{"compound": "SiH3N(CH3)2* → N(CH3)2* + SiH3* on silicon-terminated tetragonal WSi2(112) with 14.5 preadsorbed F/nm²", "system": "surface cell area 1.24 nm²", "method": "rev-vdW-DF2", "remark": "this method missed its lab check on clean surfaces' barriers; the surface itself rearranges; the layer rearranges into a higher form than its reference, and a lower one may exist; the layer has a lower arrangement that the search missed; the barrier may be too high, as the path starts above the reactants' lowest state; may include a further rebuilding of the surface", "forward barrier Ea,fwd, referenced to the adsorbed reactant [eV]": 2.84}
{"compound": "α-cristobalite SiO2(101) with 4.9 single silanols per nm²", "system": "loss peak (mostly the O-H stretch of hydrogen-bonded OH bonded to Hf and Si) in the infrared difference spectrum (after less before, reacting groups only, field normal to the surface, 20 cm-1 line width) of the step O-HfBr3* + NH3 → O-HfBr2(NH2)* + HBr (earlier: HfBr4 binds at O-H and loses Br as HBr), 1.6 nm² cell", "method": "r²SCAN+rVV10", "remark": "such values missed their lab check in r2SCAN+rVV10; the product may have lower forms", "harmonic frequency [cm-1]": 3511}
{"compound": "surface decomposition of Ru(C6H6)(1,3-cyclohexadiene)* to Ru(cyclo[CCHCHCHCHCH])(1,3-cyclohexadiene)* + H* on Ru(10-15) bearing 5.9 CO per nm²", "system": "1.69 nm² cell, chd: 1,3-cyclohexadiene", "method": "harmonic transition-state theory on RPBE//rev-vdW-DF2", "remark": "an adsorbate's ring lies on the surface, and has nearly left its metal; may be too fast, as any rise to the separated fragments isn't counted", "log10 kf(200 °C) in s⁻¹": 8.2, "log10 kf(300 °C) in s⁻¹": 9.1, "log10 kf(400 °C) in s⁻¹": 9.7}
{"compound": "layered hexagonal (held flat) Al0.67Sc0.33N with Y on 16.7% of the cation sites", "system": "clamped to the wurtzite phase's (0001) plane at +3% biaxial strain, one quasi-random Al24Sc16Y8N48 cell", "method": "PBEsol", "remark": "not checked against measurements", "energy relative to the wz film [meV per formula unit]": 38.1}
{"compound": "amorphous In-Ga oxide (In:Ga = 1:2)", "system": "Ga atom (neighbours O at 1.84, 1.89 and 1.91 Å; H at 1.52 Å; nearest metal Ga at 2.68 Å; 1.52 Å from the defect) at an O vacancy holding one H (charge -1; as H on metal; the missing O was bonded to 2 In and 2 Ga; nearest metals In at 1.8 Å, Ga at 2.0 Å, In at 2.1 Å, Ga at 2.5 Å and Ga at 3.7 Å)", "method": "HSE06 ΔSCF on r²SCAN geometries", "remark": "not checked against measurements; a learned potential made the glass; metals trap two of the electrons, and in HSE06 such forms are almost never as stable as charge +1; without the cell's charged background, about 0.2 eV higher per unit of positive charge", "EB(Ga 2p) − ⟨EB(Ga 2p, defect-free film)⟩ [eV]": -0.14}
{"compound": "initially clean Al(100) after adsorption of 0.8 N atoms per nm²", "system": "1.27 nm² surface cell", "method": "r²SCAN+rVV10", "remark": "a rebuilt layer, which a real surface needn't reach; this method missed its lab check on level shifts", "Φ [eV]": 4.40, "ΔΦ relative to the unmodified surface [eV]": -0.02}
{"compound": "La–Gd co-doped polar o-phase Hf0.5Zr0.5O2 (Pca2_1) with La on 3.12% and Gd on 3.12% of cation sites, compensated by vacancies on 1.56% of O sites", "system": "fully relaxed, one Hf15Zr15LaGdO63 SQS, uniform switching through the tetragonal P4_2/nmc structure", "method": "r²SCAN", "remark": "the same calculation in r2SCAN+rVV10 missed its lab check; real films switch at far lower fields", "Ec (intrinsic, max. path slope, forward) [MV/cm]": 10.2, "Ec,int from the path's maximum slope, backward direction [MV/cm]": 7.1}
{"compound": "elemental silicon", "system": "Bi(Si)-Si(i) associate, total magnetic moment 1 μB for q = +2 and 0 μB for q = +1, metastable configuration at q = +1", "method": "r²SCAN", "remark": "one charge is never the lowest (negative U); it has rearranged away from the named sites; the pair isn't bound at some charges; such values missed their lab check", "PL FWHM (0 K, electron capture, initial charge +2) [eV]": 0.09}
{"compound": "β-Ga2O3 (C2/m) with Mn on 8.33% of the Ga sites (3.2×10²¹ cm⁻³)", "system": "periodic array of neutral dopants, site beside 6 O, at the undoped r2SCAN lattice, site symmetry m, no spin-orbit coupling", "method": "LAK on r²SCAN geometries", "remark": "not checked against measurements; another form is close in energy, and other methods may prefer it", "Mn share of the CB edge [%]": 2.2, "CBM exchange splitting ΔEex (minority − majority) [eV]": 0.028}
{"compound": "the reaction CH3CH2OH* → CH2CH2OH* + H* on Rh(111) precovered with 2.5 Me-amd per nm²", "system": "1.57 nm² cell, Me-amd: N,N'-dimethylacetamidinate", "method": "r²SCAN+rVV10//rev-vdW-DF2", "remark": "the same calculation in rev-vdW-DF2 missed its lab check on clean surfaces' barriers; any barrier to entering the layer is left out; the slab's lower magnetic state isn't used", "transition-state level on the energy profile, with the gas-phase reactant as zero [eV]": -0.14}
{"compound": "amorphous Ga-Zn-O with Ga:Zn = 1:1", "system": "Zn atom (bonded to 4 O; 3.51 Å from the defect) at an O vacancy (charge 0; the missing O was bonded to 2 Ga and 1 Zn; nearest metals Ga at 1.2 Å, Ga at 1.7 Å, Zn at 2.7 Å, Ga at 3.1 Å and Zn at 3.3 Å)", "method": "HSE06 on r²SCAN geometries", "remark": "such values missed their lab check; a learned potential made the glass", "⁶⁷Zn quadrupolar coupling constant C_Q [MHz]": 17.9}
{"compound": "a Si vacancy near the interface of HfO2/SiO2 on Si(110)", "system": "2.8 Å into the Si from interface 1, the upper (110) face of Si against SiO2, at a site bonded to 4 Si", "method": "TASK", "remark": "one site in one model; the same calculation in HSE06 missed its lab check", "effective U for charge state -1 [eV]": -0.45}
{"compound": "protonolysis reaction Rh(CH2CHCH2)(CO)2(g) + HBr(g) → RhBr(CO)2(g) + CH3CHCH2(g)", "method": "transition-state theory with Eckart tunneling on ωB97M-V//ωB97X-D3(BJ)", "remark": "this method missed its lab check on rates", "log10 of the reaction efficiency k/k_coll at 100 °C in the high-pressure limit": -10.9, "log10 of the reaction efficiency k/k_coll at 200 °C in the high-pressure limit": -9.5, "log10 of the reaction efficiency k/k_coll at 300 °C in the high-pressure limit": -8.6, "log10 of the reaction efficiency k/k_coll at 400 °C in the high-pressure limit": -7.9}
{"compound": "gas-phase protolysis Si(CH3)3(N(CH3)2) + CH3SH → Si(CH3)2(N(CH3)2)(SCH3) + CH4", "method": "PW6B95-D3(BJ)//ωB97X-D3(BJ)", "ΔH of reaction at 298 K [kJ/mol]": -77.5}
{"compound": "a bilayer of boron phosphide on MoSSe (Se-Mo-S from the bottom) in AbA Ba stacking", "system": "sites lettered from the bottom, anions in capitals, strained to a common lattice", "method": "r²SCAN+rVV10", "remark": "not checked against measurements", "calculated bandgap [eV]": 1.00}
{"compound": "CH3CH2CH2CH3 adsorbate on Ir(100)", "method": "optB88-vdW//rev-vdW-DF2", "remark": "the same calculation in rev-vdW-DF2 missed its lab check on binding energies", "ΔG_ads (harmonic approximation, 200 °C, 10 Pa) [eV]": 0.45, "ΔG_ads (harmonic approximation, 300 °C, 10 Pa) [eV]": 0.68, "ΔG_ads (harmonic approximation, 400 °C, 10 Pa) [eV]": 0.91}
{"compound": "F-terminated m-HfO2(-111) (18.3 F nm⁻²)", "system": "surface Hf atom (bonded to 4 F and 4 O; 2.2 Å below the adsorbate-free surface's top heavy atom) beside intact adsorbed H2O, 0.76 nm⁻² coverage", "method": "r²SCAN ΔSCF on r²SCAN+rVV10 geometries", "remark": "its lab check passed, but had no case like this; the surface is metastable, as it has a lower form; its calibration, in a metal, may not carry over; a bond of the surface opens; less sure for a transition metal in a compound", "Hf 4f7/2 binding energy (referenced to the vacuum level of the adsorbate-free surface, calibrated to one measured line) [eV]": 24.94}
{"compound": "cubic scandium(III) oxide", "system": "Al(Sc)-Zr(Sc) associate, charge +1, on the Sc site with 6 O at 2.12 Å and the Sc site with 6 O at 2.08 to 2.16 Å, atom: Zr with 6 O at 2.06 to 2.16 Å, part of the defect", "method": "HSE06 ΔSCF on r²SCAN geometries", "remark": "such values missed their lab check, which had only other elements", "Zr 3d core-level shift with respect to Zr_Sc in the +1 charge state [eV]": -0.02}
{"compound": "gaseous VH4", "system": "name: vanadium tetrahydride", "method": "G0W0@ωB97X-D3(BJ)//ωB97X-D3(BJ)", "remark": "not checked against measurements", "EB of occupied level 1 (numbered from the HOMO, degenerate levels grouped) [eV]": 9.9, "EB of occupied level 2 (numbered from the HOMO, degenerate levels grouped) [eV]": 11.3, "EB of occupied level 3 (numbered from the HOMO, degenerate levels grouped) [eV]": 11.4, "EB of occupied level 4 (numbered from the HOMO, degenerate levels grouped) [eV]": 11.6, "EB of occupied level 5 (numbered from the HOMO, degenerate levels grouped) [eV]": 11.8, "EB of occupied level 6 (numbered from the HOMO, degenerate levels grouped) [eV]": 12.6}
{"compound": "NH2O⁻-mediated Si–N bond breaking in the Si(NH2)3-N(SiH3)2 cluster model of silicon nitride in water", "system": "3 extra explicit H2O, [etchant] = 1 M, associative pathway", "method": "ωB97M-V/SMD//B3LYP-D4", "remark": "this method missed its lab check; ωB97M-V's Si-N barriers are far below those from measured etch rates", "ΔG‡ at 25 °C (maximum rise in G from the reactants or any prior minimum) [kJ/mol]": 56.8, "log10 of the Eyring rate constant per bond (s⁻¹) at 25 °C and 1 M etchant": 2.8, "log10 k_Eyring (second order, per bond, k in L mol⁻¹ s⁻¹, dilute limit, 25 °C)": 2.8}
{"compound": "SiCl3OCH3 + CH3OH → SiCl2(OCH3)2 + HCl protolysis transition state in the gas phase", "system": "on the singlet potential energy surface", "method": "ωB97X-D3(BJ)", "bond-forming H···Cl distance [Å]": 1.77, "BO_Mayer(H–Cl) of the forming bond": 0.31}
{"compound": "unfunctionalized GaN(10-10)", "system": "ordered monolayer of the sulfonic acid C6H6O3S (R-SO3H → RSO3* + H*, R = phenyl, H* on a surface anion), surface density 4.06 molecules per nm², 2 in each cell", "method": "BEEF-vdW on rev-vdW-DF2 geometries", "remark": "not checked against measurements", "reaction energy per molecule relative to the uncoated surface and gas-phase molecules (negative = favorable) [eV]": -3.41}
{"compound": "monoclinic zirconium oxide", "space_group": "#14", "system": "Hf(Zr)-N(O) associate, O site (4 × Zr, 2.15–2.27 Å), q = -1", "method": "r²SCAN", "remark": "such values missed their lab check", "initial-state EB(defective) − EB(pristine) for O 1s, averaged over 2 atoms 2.2 Å from the defect center [eV]": -0.21, "O 1s EB(defective) − EB(pristine) in the initial-state picture for an atom 2.3 Å from the defect centre [eV]": -0.20, "O 1s EB(defective) − EB(pristine) in the initial-state picture for an atom 2.4 Å from the defect centre [eV]": -0.21, "oxygen 1s initial-state core-level shift (CLS) in binding energy with respect to the pristine crystal, for the one atom with the lower value among 2 inequivalent types 3.0 Å from the center of the defect [eV]": -0.29, "O 1s BE(defective) − BE(pristine), initial state only, single atom, higher-valued of 2 kinds of site at 3.0 Å from the defect centre [eV]": -0.19, "oxygen 1s initial-state core-level shift (CLS) in binding energy with respect to the pristine crystal, for the one atom with the lower value among 2 inequivalent types 3.2 Å from the center of the defect [eV]": -0.31}
{"compound": "aqueous-phase reaction [Sn(C2H3N3)(H2O)3]²⁺ + C2H3N3 → [Sn(C2H3N3)2(H2O)3]²⁺", "system": "ligand, in any protonation state: 1,2,4-triazole", "method": "DLPNO-CCSD(T)/CBS//B3LYP-D4 plus ωB97M-V/SMD solvation with no outer waters", "remark": "the same calculation in ωB97M-V/SMD missed its lab check; the method's mean absolute error on like measurements is 9.5 log units", "log10 of the complex formation constant at 25 °C": -1.4}
{"compound": "the gas-phase silylation PtCl2(CO)2 + SiHCl3 → Pt(SiCl3)Cl(CO)2 + HCl", "method": "PBE0-D3(BJ)//ωB97X-D3(BJ)", "remark": "not checked against measurements; a lower saddle may exist", "TS enthalpy at 298 K relative to separated reactants (singlet pathway, step 2 of 2) [kJ/mol]": 88.3}
{"compound": "S in place of one Sc atom 2.6 Å below the Sc-terminated ScSi(010) surface", "system": "axes c < a < b, S relaxes off the site", "method": "rev-vdW-DF2", "remark": "this method missed its lab check on pure metals; run without spin, though it may be magnetic", "S-for-Sc substitutional energy with μ(S) = E(H2S, gas) − E(H2, gas) and μ(Sc) = E(solid Sc) per atom [eV]": 2.14, "segregation energy relative to the equivalent site 4.8 Å below the surface (negative if this site is favored) [eV]": -0.05}
{"compound": "amorphous In-Ga-Zn oxide (In:Ga:Zn = 1:4:1)", "system": "O atom (bonded to 2 In and 1 Ga; 3.78 Å from the defect) at interstitial H (charge -1; as a hydroxyl; nearest metals Ga at 2.3 Å, Zn at 2.6 Å, Ga at 2.6 Å, In at 2.8 Å and Zn at 2.9 Å)", "method": "LAK on r²SCAN geometries", "remark": "such values missed their lab check; a learned potential made the glass; metals trap two of the electrons, and in HSE06 such forms are almost never as stable as charge +1; includes a lasting rearrangement of the glass", "¹⁷O C_Q [MHz]": 4.42}
{"compound": "Mn-for-Mo substitution at the coincidence interface of Si-terminated 3C-SiC(111) on tetragonal MoSi2(110)", "system": "substituting on the most open Mo site, one solute atom per 0.71 nm², matched at 4:9 surface cells, rotated by 0.1°, SiC strained by -2% and -2.3%", "method": "r²SCAN", "remark": "not checked against measurements; an idealized interface, with no sites tried inside the SiC", "ΔE_seg from a substitutional site in bulk MoSi2 (negative = attractive) [eV]": -0.72}
{"compound": "the product complex of the gas-phase ligand exchange Co(acac)2 + BCl3 → Co(acac)Cl + BCl2OC(CH3)(CHC(CH3)(O))", "system": "quartet; acac: acetylacetonate", "method": "ωB97X-D3(BJ)", "S − ΣS(free reactants) at 298 K, 1 bar [J/(mol K)]": -168.5, "r_Co–Cl (extra reactant–reactant bond) [Å]": 2.41, "order of the additional cobalt-chlorine bond between the two reacting species from Mayer analysis": 0.43, "total Hirshfeld charge of the reactant 1 fragment [e]": 0.40, "spin density summed over the first reactant's atoms": 2.85}
{"compound": "chlorinated α-Al2O3(0001), with 5.1 terminal Cl and 5.1 bridging OH per nm²", "system": "surface O atom (bonded to 3 Al, and to Hf of the adsorbate; 2.4 Å below the adsorbate-free surface's top heavy atom) beside the adsorbed product of the step O-H* + Hf(NEtMe)4 → O-Hf(NEtMe)3* + HNEtMe, coverage 0.73 per nm²", "method": "r²SCAN+rVV10", "remark": "the product may have lower forms", "min. O-Al bond distance [Å]": 1.78, "longest O-Al bond distance [Å]": 2.26, "distance from surface O to the bonded Hf atom of the adsorbate [Å]": 2.55}
{"compound": "Mn replacing Sc at the coincidence interface between Al3Sc(111) and Ru(0001)", "system": "0.87 nm² of interface per solute atom, supercell with 3:13 surface cells, rotation angle 16.1°, in-plane strains in Ru of 2.7% and 2.7%", "method": "r²SCAN", "remark": "this method missed its lab check; an idealized interface, with no sites tried inside the Ru; the conductor would break within itself first", "Rice-Wang strengthening energy per solute atom (positive = strengthening, negative = embrittling), solute remaining on the Ru surface [eV]": 1.54, "work of separation with solute minus that without, per area (solute on the Ru side of the fracture) [J/m^2]": 0.28}
{"compound": "reaction Ni(CH2CHCH2)(Cp)* → Ni(CH2CCH2)(Cp)* + H* on Ni-terminated δ-Ni2Si(100) (axes b < a < c) precovered with 7.6 H per nm²", "system": "surface cell area 1.05 nm²", "method": "r²SCAN+rVV10//rev-vdW-DF2", "remark": "the same calculation in rev-vdW-DF2 missed its lab check on clean surfaces' barriers; the layer rearranges into a higher form than its reference, and a lower one may exist; an adsorbate's ring lies on the surface, and has nearly left its metal; the surface itself rearranges; only an estimate, as no saddle converged", "forward barrier Ea,fwd, referenced to the adsorbed reactant [eV]": 1.02}